First-principles data

At the transition-state theory with Eckart tunneling on r²SCAN-D4//ωB97X-D3(BJ) level, the gas-phase protolysis Ir(EtCp)(chd) + HCl → Ir(chd)Cl + EtCpH (EtCpH: 1-ethylcyclopentadiene, chd: 1,3-cyclohexadiene) (remark: the same calculation in ωB97M-V missed its lab check on rates) shows a log10 rate constant (cm3 molecule-1 s-1, 100 °C, high-P limit) of -26.5, a log10 rate constant (cm3 molecule-1 s-1, 200 °C, high-P limit) of -23.8, a log10 rate constant (cm3 molecule-1 s-1, 300 °C, high-P limit) of -22.0 and a log10 rate constant (cm3 molecule-1 s-1, 400 °C, high-P limit) of -20.7. At the rev-vdW-DF2//r²SCAN+rVV10 level, the reaction O-H* + WF6 → O-WF5* + HF at a full inhibitor layer of (dimethylamino)trimethylsilane (bound by SiMe3(NMe2) + H* → SiC3H9* + C2H7N; 2.8 per nm²) on amorphous SiO₂ with 4.1×10¹⁴ OH/cm² (supercell area of 1.45 nm²) (remark: not checked against measurements; one patch of a glass that a learned potential made; the slab has a lower form) shows a ΔE‡ relative to the separated reactants of 1.73 eV, an activation energy from the adsorbed state of 1.99 eV, a shift of the transition-state energy by the inhibitor, inhibited less uninhibited surface, each at its best site of 1.53 eV, a ΔE, separated reactants → adsorbed products of 0.71 eV and an energy of the separated products relative to the separated reactants of 1.07 eV. According to optB88-vdW//rev-vdW-DF2, AlFI₃_ads → AlI₃_ads + F_ads on aluminum-terminated Al₃Ti(110) (remark: the same calculation in rev-vdW-DF2 missed its lab check; the path may rise further; only an estimate, as no saddle converged; further bonds break past the saddle) has an intrinsic activation energy of the surface step, from the adsorbed reactant of 0.90 eV. At the scalar-relativistic Hartree-Fock level, an isolated pair of neutral Co atoms (lowest electronic state found, relative to the separate atoms) (remark: not checked against measurements) shows an interatomic potential at 0.6 Å of 590.7 eV, an interatomic potential at 0.7 Å of 325.9 eV, an interatomic potential at 0.8 Å of 190.7 eV, an interatomic potential at 0.9 Å of 116.1 eV, an interatomic potential at 1 Å of 73.63 eV and an interatomic potential at 1.1 Å of 48.12 eV. According to BEEF-vdW on rev-vdW-DF2 geometries, an ordered monolayer of the amine C4H11N (R-NH2 → RNH2*, R = butyl) on bare monoclinic WO3(001) (3.69 molecules per nm², 2 per cell) (remark: this kind of calculation missed its lab check; such changes were mostly too negative) has a coating-induced work function change Δφ from the vacuum level shift under flat-band conditions of -2.10 eV. According to RPBE//rev-vdW-DF2, the reaction Ru(CH2CHCHCH2)(PhEt)* → Ru(PhEt)* + CH2CHCHCH2* on Ru(0001) (PhEt: ethylbenzene) (remark: this method puts whole depositions too far uphill) has a surface reaction energy ΔE, each adsorbate in its own cell of -1.30 eV. At the ωB97X-D3(BJ) level, gaseous InMeI⁺ (singlet, cation of: iodo(methyl)indium) shows an interatomic distance d(In-C) of 2.090 Å, an interatomic distance d(In-I) of 2.506 Å and a θ_C-In-I of 180 degrees. According to B2GP-PLYP-D3(BJ)//ωB97X-D3(BJ), gaseous BiF4 (name: bismuth tetrafluoride) (remark: not checked against measurements) has a vertical IP of 11.49 eV, an adiabatic ionization potential of 11.18 eV, a VEA of 4.53 eV, an EA_ad of 5.40 eV and an anion vertical electron detachment energy (VEDE) of 5.98 eV. At the B2GP-PLYP-D3(BJ)//ωB97X-D3(BJ) level, the dissociative ionization channel e⁻ + GeH₂(PH₃)(g) → GeH₂⁺(g, loosely bound fragments) + PH₃(g) + 2 e⁻ (remark: not checked against measurements) shows a thermodynamic threshold energy at 0 K of 9.63 eV. At the DD-r²SCAN level, a C–C defect pair (Cᵢ–Cᵢ) in carbon (C) [Fd3̄m, cubic] (lowest-energy configuration for each charge state) shows a lowest principal elastic dipole moment at charge -1 and E_F = E_v (positive sign: defect expands the lattice) of 32.0 eV, an intermediate principal value of the elastic dipole tensor (positive = expansive) for charge state -1, Fermi level at the VBM of 59.8 eV and a largest principal elastic dipole component, q = -1, Fermi level referenced to and set at the VBM (positive sign for lattice dilation) of 92.5 eV. At the ωB97M(2) with measured sublimation enthalpies level, the reaction 2 MoO2Br2(g) + SiH(CH3)3(g) → Mo(s) + MoOBr2(g) + SiBr2(g) + 3 CO(g) + 5 H2(g) (remark: the same calculation in ωB97M-V missed its lab check) shows a reaction enthalpy at 298 K of 7.22 eV. At the r²SCAN-D4/SMD//B3LYP-D4 level, wet-chemical scission of the organosilicate low-k model compound Si(CH₃)(OH)₂–OSiH₃ at its Si–O bond by HF₂⁻ plus NH₄⁺ in aqueous medium (3 extra explicit H2O, [preassociated etchant] = 1 M, associative mechanism) (remark: this method missed its lab check) shows a Gibbs free energy of association of the separated reactants into the reactant complex at 25 °C of 9.2 kJ/mol, a Gibbs free energy of the first transition state (Si-F bond formation) relative to the separated reactants at 25 °C of 60.7 kJ/mol, a G(adduct intermediate) − G(separated reactants) at 25 °C of 44.4 kJ/mol, a G_rel of transition state 2 (H transfer and Si–O bond rupture, 25 °C, zero at the isolated reactants) of 58.1 kJ/mol and a relative free energy of the product complex (PC) at 25 °C, with the sum of the isolated reactants set to zero of -1.0 kJ/mol. At the transition-state theory on r²SCAN+rVV10 (no better than guessing on published processes) level, the initial uptake of (cyclopentadienyl)indium after the inhibitor (dimethylamino)trimethylsilane (100 Pa; a layer with a one-molecule gap in each cell wherever it stays) on bare TiN(100) versus amorphous SiO₂ with 4.1 OH per nm² (gas-phase precursor at a pressure of 10 Pa) (remark: this method missed its lab check on sticking probabilities; first steps on ideal surfaces, not a film's selectivity; one patch of a glass that a learned potential made; the limits are for a further step that takes 1 s or no time; the reference surface relaxed to a lower form; the slab has a lower form; this approach missed its lab check on selectivity; uptake on SiO2 may be too high; uptake on TiN(100) may be too low) shows a lower limit of log10(uptake rate on TiN(100) / uptake rate on SiO₂) at 150 °C of 4.9, a lower limit of log10(uptake rate on TiN(100) / uptake rate on SiO₂) at 250 °C of 1.5, a log10 of the TiN(100)/SiO₂ uptake rate ratio, upper limit, at 150 °C of 6.6 and a log10 of the TiN(100)/SiO₂ uptake rate ratio, upper limit, at 250 °C of 5.5. At the r²SCAN on HSE06 geometries level, Cu on Ti's site in anatase TiO2 [I41/amd] (charge 0, spin 3/2, about C2v symmetry, nucleus: O with 2 Ti at 1.92 Å and 1 Cu at 1.97 Å, 1.97 Å from the atom with the most spin) (remark: a lower, rearranged state exists) shows a ∫(ρ↑ − ρ↓) dV over the atom's Voronoi cell of 0.199 electrons. At the LAK on r²SCAN geometries level, an O atom (bonded to 1 Ga and 3 Zn; 3.92 Å from the defect) at an O vacancy holding two H (charge +2; as one H on metal and a hydroxyl; the missing O was bonded to 1 In, 1 Ga and 2 Zn; nearest metals In at 2.0 Å, Zn at 2.2 Å, Zn at 2.4 Å, Ga at 2.6 Å and Zn at 3.5 Å) in amorphous indium gallium zinc oxide with an atomic ratio of In:Ga:Zn = 1:1:2 (remark: such values missed their lab check; a learned potential made the glass; includes a lasting rearrangement of the glass) shows a ¹⁷O QCC (C_Q) of -2.85 MHz. At the PBEsol on HSE06 geometries level, a F–N defect pair (F_O–N_O) in monoclinic hafnium dioxide (charge -1, spin 1/2, on the O site with 4 Hf at a mean 2.20 Å and the O site with 3 Hf at a mean 2.08 Å, about C1 symmetry, nucleus: F with 3 Hf at 2.17 to 2.29 Å, part of the defect, 2.17 Å from the atom with the most spin) shows a ∫(ρ↑ − ρ↓) dV over the atom's Voronoi cell of 0.009 electrons.